Calculated properties

Q: What does r2SCAN+rVV10 give for adsorbed CO2 on bare Mo(110) (molecular adsorption, coverage 0.89 nm⁻²) (remark: at best metastable, as a reacted form is lower in r2SCAN+rVV10)?
A: The length of the shortest adsorbate-to-surface O-Mo bond is 2.15 Å, the length of the shortest adsorbate-to-surface C-Mo bond is 2.10 Å and the maximum change in C–O bond length upon adsorption is 0.192 Å.